Simulation summary

formula  system  method  remark  ionization energy shift with respect to the bare film (referenced to the bulk band edge, average of both faces) [eV]
isolated slab with 5 metal-atom layers built from bulk ferroelectric Pca21 Hf₀.₅Zr₀.₅O₂ in the (111) orientation  polar axis c, Hf and Zr in alternate planes, with 1 × (NH2⁻ added on the positive face and H⁺ added on the negative face) per 45 Å² cell  one-shot HSE06 on r²SCAN+rVV10 orbitals and geometries  not checked against measurements; sensitive to the arrangement of H  -0.79
a free-standing (101) film of 4 cation layers cut from anatase (I41/amd) TiO2  2×1 cell, with 2 HCl taken up on each face per 39 Å² cell  one-shot HSE06 on r²SCAN+rVV10 orbitals and geometries  not checked against measurements; sensitive to the arrangement of H  0.71